| Compound | Space group | lab value | Method | Result |
|---|---|---|---|---|
| cubic strontium titanate | - | band gap 3.2 eV (cubic perovskite) | GW (G0W0@PBE) | calculated band gap 3.31 eV |
| Sn (tin) | Pm3̄m | Sn (A5, I41/amd): density 7.3 g/cm³ (298 K) | PBEsol | density 7.048 g/cm³; mean distance to the nearest neighbour 3.035 Å; lattice constant a 3.035 Å; mean distance from the Sn site to its 6 nearest neighbours 3.035 Å |